Simulation summary

Calculations on gaseous GaMe(nBu) (name: butyl(methyl)gallium) with binary-encounter-Bethe (BEB) theory on G0W0 levels//ωB97X-D3(BJ) (remark: not checked against measurements) yield a 8 eV total electron ionisation (EI) cross-section of 0.219 Å², a 10 eV total electron ionisation (EI) cross-section of 0.673 Å², a 12 eV total electron ionisation (EI) cross-section of 1.29 Å², a 15 eV total electron ionisation (EI) cross-section of 3.34 Å², a 20 eV total electron ionisation (EI) cross-section of 7.61 Å² and a 30 eV total electron ionisation (EI) cross-section of 13.6 Å².

Calculations on gaseous Fe(CO)4(PMe3) (name: tetracarbonyl(trimethylphosphine)iron) with binary-encounter-Bethe (BEB) theory on Hartree-Fock orbitals with an ωB97M-V threshold (remark: not checked against measurements; its ionization threshold is unsure) yield a 8 eV total electron ionisation (EI) cross-section of 0.144 Å², a 10 eV total electron ionisation (EI) cross-section of 0.609 Å², a 12 eV total electron ionisation (EI) cross-section of 1.12 Å², a 15 eV total electron ionisation (EI) cross-section of 2.22 Å², a 20 eV total electron ionisation (EI) cross-section of 5.99 Å² and a 30 eV total electron ionisation (EI) cross-section of 13.7 Å².

With binary-encounter-Bethe (BEB) theory on G0W0 levels//ωB97X-D3(BJ), we obtain for gaseous Rh(C5Me5)(CO) (name: carbonyl(pentamethylcyclopentadienyl)rhodium) (remark: not checked against measurements; a ground state's spin is unsure) a 8 eV total electron ionisation (EI) cross-section of 0.653 Å², a 10 eV total electron ionisation (EI) cross-section of 2.15 Å², a 12 eV total electron ionisation (EI) cross-section of 3.93 Å², a 15 eV total electron ionisation (EI) cross-section of 7.58 Å², a 20 eV total electron ionisation (EI) cross-section of 15.6 Å² and a 30 eV total electron ionisation (EI) cross-section of 27.0 Å².

Calculations on gaseous Ir(hfac)(C2H4)2 (name: bis(ethylene)(hexafluoroacetylacetonato)iridium) with binary-encounter-Bethe (BEB) theory on G0W0 levels//ωB97X-D3(BJ) (remark: not checked against measurements) yield a 8 eV total electron ionisation (EI) cross-section of 0.0200 Å², a 10 eV total electron ionisation (EI) cross-section of 0.708 Å², a 12 eV total electron ionisation (EI) cross-section of 2.12 Å², a 15 eV total electron ionisation (EI) cross-section of 4.94 Å², a 20 eV total electron ionisation (EI) cross-section of 11.3 Å² and a 30 eV total electron ionisation (EI) cross-section of 22.2 Å².

Calculations on gaseous Ga(C5Me5)Me (name: methyl(pentamethylcyclopentadienyl)gallium) with binary-encounter-Bethe (BEB) theory on G0W0 levels//ωB97X-D3(BJ) (remark: not checked against measurements) yield a 8 eV total electron ionisation (EI) cross-section of 0.483 Å², a 10 eV total electron ionisation (EI) cross-section of 1.78 Å², a 12 eV total electron ionisation (EI) cross-section of 3.21 Å², a 15 eV total electron ionisation (EI) cross-section of 6.66 Å², a 20 eV total electron ionisation (EI) cross-section of 14.3 Å² and a 30 eV total electron ionisation (EI) cross-section of 24.9 Å².

With binary-encounter-Bethe (BEB) theory on Hartree-Fock orbitals with an ωB97M-V threshold, we obtain for gaseous Sc(NH2)(NEtMe)2 (name: amidobis(ethylmethylamido)scandium) (remark: not checked against measurements) a 8 eV total electron ionisation (EI) cross-section of 0.0854 Å², a 10 eV total electron ionisation (EI) cross-section of 0.699 Å², a 12 eV total electron ionisation (EI) cross-section of 1.71 Å², a 15 eV total electron ionisation (EI) cross-section of 4.06 Å², a 20 eV total electron ionisation (EI) cross-section of 9.76 Å² and a 30 eV total electron ionisation (EI) cross-section of 18.2 Å².

Calculations on gaseous InMe2(PH3) (name: dimethyl(phosphine)indium) with binary-encounter-Bethe (BEB) theory on G0W0 levels//ωB97X-D3(BJ) (remark: not checked against measurements) yield a 8 eV total electron ionisation (EI) cross-section of 0.474 Å², a 10 eV total electron ionisation (EI) cross-section of 1.17 Å², a 12 eV total electron ionisation (EI) cross-section of 2.16 Å², a 15 eV total electron ionisation (EI) cross-section of 4.18 Å², a 20 eV total electron ionisation (EI) cross-section of 8.06 Å² and a 30 eV total electron ionisation (EI) cross-section of 13.1 Å².

Calculations on gaseous Cr(C2Me2)(CO)4 (name: (2-butyne)tetracarbonylchromium) with binary-encounter-Bethe (BEB) theory on G0W0 levels//ωB97X-D3(BJ) (remark: not checked against measurements) yield a 8 eV total electron ionisation (EI) cross-section of 0.0571 Å², a 10 eV total electron ionisation (EI) cross-section of 0.592 Å², a 12 eV total electron ionisation (EI) cross-section of 1.55 Å², a 15 eV total electron ionisation (EI) cross-section of 3.12 Å², a 20 eV total electron ionisation (EI) cross-section of 8.25 Å² and a 30 eV total electron ionisation (EI) cross-section of 16.5 Å².